Calculated properties

- Cu2SiO6Se in P21/c, no. 14: HSE06+D3 heat of formation -1.36 eV atom⁻¹
- InRu2Sb5 in P21/c, no. 14: r2SCAN+rVV10 heat of formation -0.21 eV atom⁻¹
- Be4Ba4Si19 in P42mc, no. 105: DFT-r2SCAN calculated minimum vertical gap between the valence and conduction bands 0.54 eV
- InTiCo2 in Fm-3m, no. 225: DFT-PBEsol volume per atom 13.4 Å3/atom
- Fe2SBr2 in Ibam: r2SCAN+rVV10 net magnetization 0.00 μB per atom
- vanadium(II) iodide (VI2) in Pnnm, no. 58: r2SCAN+U+rVV10 elastic shear modulus 21 GPa, Young's modulus E 53 GPa
- PdOsLu in P3, no. 143: DFT-r2SCAN heat of formation -0.47 eV atom⁻¹
- V2Si3C3H2S4 in P3m1: DFT-r2SCAN volume per atom 13.8 Å3/atom
- MgZn3S4 in I4/mmm: DFT-r2SCAN elastic shear modulus 54 GPa, Young's modulus E 135 GPa
- SnRuNb in F-43m, no. 216: DFT-r2SCAN heat of formation -0.19 eV atom⁻¹
- Tl5Si2 in Pmm2, no. 25: DFT-r2SCAN heat of formation 0.03 eV atom⁻¹
- CoYC in P42/mmc, no. 131: DFT-r2SCAN maximum on-site magnetic moment 1.34 μ_B, magnetisation μ0M 0.00 T, absolute DOS spin polarization at EF 0.00 %, energy change from FM to the most stable non-FM ordering -70 meV per magnetic atom